1. Bi4Se3S3 (Pmc2_1): r²SCAN+rVV10 DOS-weighted average of E − E_VBM over occupied S 3p states -2.16 eV
2. AlMnYO5 (Pbam): hybrid DFT (HSE06) computed energy band gap 3.78 eV
3. C9H16O5 (P2_1): r²SCAN+rVV10 conduction-band density-of-states effective mass 3.1 mₑ, conduction band effective density of states Nc at 300 K 1.4e+20 cm^-3, gap to the next-higher conduction band 0.21 eV, hole effective mass mp* 17 mₑ, hole DOS mass mdh 16 mₑ, 300 K effective density of valence-band states NV 1.6e+21 cm^-3
4. C3H4BN2Cl3 (P-1): r²SCAN+rVV10 electric field gradient Vzz at B -0.51 ×10²¹ V/m², EFG asymmetry parameter η at the B site 0.22, B NQCC (absolute value) 0.500 MHz, B NQR frequency ν_NQR (highest line) 0.252 MHz
5. Cs3NdSb2O6 (P-3m1): r²SCAN shifted to the HSE06 gap (remark: 4f levels left out) photon energy at which the direct absorption coefficient reaches 1 μm⁻¹ 3.95 eV, computed offset of the absorption onset above the band gap 0.01 eV, photon energy at which the direct absorption coefficient reaches 10 μm⁻¹ 4.29 eV, direct absorption coefficient at 589 nm 0.00 per μm, ideal PCE at 0.5 μm absorber thickness (direct transitions only) 0.0 %
6. MgSm2Ge2 (P4/mbm): DFT (r2SCAN) Ge NQCC (absolute value) 43.3 MHz, Ge NQR frequency ν_NQR (highest line) 6.65 MHz
7. Fe4ZrAs2 (P4_2/mnm): DFT (r2SCAN) site-projected magnetic moment of Zr -0.21 Bohr magnetons, site-projected magnetic moment of Fe 2.63 Bohr magnetons
8. Bi2Ir3S2 (C2/m): DFT (r2SCAN) Ir 5d orbital occupancy per atom 7.9, normalized first moment of the occupied Ir 5d projected density of states about EF -3.41 eV, Bi 6s orbital occupancy per atom 1.9, normalized first moment of the occupied Bi 6s projected density of states about EF -11.40 eV, Bi 6p orbital occupancy per atom 2.8, normalized first moment of the occupied Bi 6p projected density of states about EF -4.06 eV
9. Ba5SrMg6 (Immm): DFT (r2SCAN) electric field gradient Vzz at Sr 0.68 ×10²¹ V/m², EFG asymmetry parameter η at the Sr site 0.44, Sr NQCC (absolute value) 5.04 MHz, Sr NQR frequency ν_NQR (highest line) 0.826 MHz
10. CrGaCuO4 (P4_122): r²SCAN+U effective mass of holes in the a–b plane 5.6 mₑ, effective hole mass along the crystallographic c axis 4.6 mₑ
11. BiHP4O12 (P-1): DFT (r2SCAN) ratio of bulk to shear moduli (K/G) 1.25, longitudinal sound velocity 4.41 km/s, sound velocity vT (shear mode) 2.74 km/s, average elastic wave velocity vm 3.02 km/s, Debye temperature θD 385 K, theoretical minimum κL 1.0 W/mK
12. RbCuCrF6 (C2): r²SCAN+U density 3.88 g cm⁻³
13. ScAgTl2F6 (Fm-3m): DFT (r2SCAN) average volume of thallium atoms by Bader partitioning 28.8 Å^3, average volume of silver atoms by Bader partitioning 18.0 Å^3, average volume of scandium atoms by Bader partitioning 7.9 Å^3, average volume of fluorine atoms by Bader partitioning 14.5 Å^3
14. C26H30Cu2N4O10 (P-1): r²SCAN+rVV10 ratio of bulk to shear moduli (K/G) 2.42, longitudinal sound velocity 4.11 km/s, sound velocity vT (shear mode) 2.12 km/s, average elastic wave velocity vm 2.38 km/s, Debye temperature θD 338 K, theoretical minimum κL 1.1 W/mK
15. VZn2O4 (C2/m): r²SCAN+U computed energy band gap 1.25 eV
16. La6BO6N3 (Cmcm): DFT (r2SCAN) band gap pressure coefficient 0.9 meV/GPa, computed band gap volume deformation potential -0.12 eV, computed V(∂Eg^dir/∂V) -0.09 eV, K 136 GPa
17. SnAlV4 (Cmmm): DFT (r2SCAN) V 3d orbital occupancy per atom 4.0, normalized first moment of the occupied V 3d projected density of states about EF -1.27 eV, Al 3p orbital occupancy per atom 2.4, normalized first moment of the occupied Al 3p projected density of states about EF -2.81 eV, Sn 5s orbital occupancy per atom 1.3, normalized first moment of the occupied Sn 5s projected density of states about EF -8.29 eV
18. FeCu3BiY2Sr3O12 (Amm2): r²SCAN+U 300 K effective density of valence-band states NV 5.2e+19 cm^-3, valence-band separation Ev1 − Ev2 within the VBM spin channel 0.50 eV, depth of the opposite-spin valence-band top below the VBM 0.00 eV
19. IrH7F12 (C2/m): r²SCAN+rVV10 H–F nearest-neighbor distance 0.98 Å, Ir–F nearest-neighbor distance 1.87 Å
20. zinc-blende GaBi (F-43m): r²SCAN+rVV10 interband ε2 at 0.5 eV 6.4, interband ε2 at 0.75 eV 10, interband ε2 at 1 eV 23, interband ε2 at 1.25 eV 26, interband ε2 at 1.5 eV 21, interband ε2 at 2 eV 14
21. C14H19N3O3 (P-1): r²SCAN+rVV10 ΔEf -0.24 eV/atom
22. Mg6Cu7 (R-3m): DFT (r2SCAN) elastic tensor component C11 144 GPa, elastic tensor component C12 75.5 GPa, elastic tensor component C13 43.8 GPa, elastic tensor component C33 147 GPa, elastic tensor component C44 23.2 GPa, elastic tensor component C14 1.7 GPa
23. Cd2Ge2AsP3 (C2): DFT (r2SCAN) me* 0.09 mₑ
24. Ga3RhRu2 (Cmmm): DFT (r2SCAN) mean Bader effective charge QB of Ru -0.59 e, mean Bader effective charge QB of Rh -0.65 e, mean Bader effective charge QB of Ga 0.61 e
25. FrHS3 (P21): r²SCAN+rVV10 effective electron mass at 9° to the ab-plane normal 0.96 mₑ, electron effective mass along [010] 1.4 mₑ, electron effective mass me* at 9° from a 1.4 mₑ
26. La2NiGaO6 (C2/m): r²SCAN+U magnetization M 0.10 μB per atom
27. natrochalcite-type Mo2Ni2NaO10H3: r²SCAN+U mean Bader effective charge QB of Na 0.90 e, mean Bader effective charge QB of Ni 1.39 e, mean Bader effective charge QB of Mo 2.76 e, mean Bader effective charge QB of O -1.11 e, mean Bader effective charge QB of H 0.64 e
28. GaHg2CuTe4 (I-42m): r²SCAN+rVV10 atomic volume 30.6 Å³/atom
29. NiRh3Pt12 (P4/mmm): DFT (r2SCAN) mean Bader effective charge QB of Ni 0.54 e, mean Bader effective charge QB of Rh 0.29 e, mean Bader effective charge QB of Pt -0.12 e
30. InCu2Pt3 (Cmmm): DFT (r2SCAN) computed Eg^SOC 0.00 eV
31. CdCuAg2Br6 (P1): r²SCAN+rVV10 me* 5.90 mₑ
32. ZnF6 (P-1): r²SCAN+rVV10 ratio of bulk to shear moduli (K/G) 2.42, longitudinal sound velocity 3.39 km/s, sound velocity vT (shear mode) 1.75 km/s, average elastic wave velocity vm 1.96 km/s, Debye temperature θD 252 K, theoretical minimum κL 0.71 W/mK